First-principles data

| compound | symmetry | functional | remark | result |
|---|---|---|---|---|
| W3Ta3C5 | Cm, monoclinic | PET-MAD-S 1.6 (machine-learned potential) | - | polycrystalline shear modulus in the Voigt-Reuss-Hill approximation 149.5 GPa; Young's modulus E in the Hill approximation 386.9 GPa; max. Γ phonon freq. (computed cell) 682.5 cm⁻¹; Poisson's ratio (Voigt–Reuss–Hill average) 0.294; polycrystalline P-wave velocity 5.762 km/s; transverse sound velocity v_t of the polycrystalline aggregate 3.114 km/s |
| Zr2Hf2S5Se3 | Cm, monoclinic | r²SCAN | doubtful | electron band mass 0.52 m_e |